Calculated properties

r2SCAN+U gives the (21-31) surface of Y3MoO6 (R-3) a surface energy σ of 1.43 J/m2.

r²SCAN gives the (20-3) surface of Sc5O7 (C2/m) a surface energy σ of 1.27 J/m2.

r²SCAN predicts that the (100) surface of Zr3V3C (Fd-3m) has a surface energy σ of 2.05 J/m2.

r²SCAN predicts that the (112) surface plane of γ-Ti3O5 has a surface energy σ of 1.26 J/m2.

r²SCAN gives the (331) surface plane of γ-CuI a surface energy σ of 0.19 J/m2.

r2SCAN+U predicts that the (10-14) surface of Ni2FeSbO6 (R3) (remark: may be polar) has a surface energy σ of 1.56 J/m2.

r²SCAN predicts that the (061) surface plane of tantalum niobium boride (Ta3Nb2B6) (#65) has a surface energy σ of 3.35 J/m2.

r2SCAN+U gives the (001) surface of BaCrF5 (P212121) a surface energy σ of 0.38 J/m2.

r²SCAN gives the (021) surface plane of ordered Hf0.75Ti0.25N (#65) a surface energy σ of 1.59 J/m2.

r2SCAN+rVV10 predicts that the (10-10) surface plane of trigonal Te has a surface energy σ of 0.23 J/m2.

r²SCAN gives the (11-20) surface plane of Cu-Zr-Sn compound Cu2ZrSn (#194) a surface energy σ of 1.46 J/m2.

r²SCAN gives the (211) surface of Ta2CoB2 (P4/mbm) a surface energy σ of 3.28 J/m2.

r²SCAN predicts that the (221) surface plane of calcium platinum germanide (CaPt4Ge2) (#136) has a surface energy σ of 1.22 J/m2.

r²SCAN predicts that the (201) surface plane of niobium nickel arsenide (NbNi4As2) (#136) (spin-restricted) has a surface energy σ of 1.62 J/m2.

r²SCAN predicts that the (102) surface plane of Hf-Mn-Ga compound Hf3Mn2Ga6 (#59) has a surface energy σ of 1.60 J/m2.

r²SCAN predicts that the (011) surface plane of Ag2CdSiSe3S (#1) has a surface energy σ of 0.32 J/m2.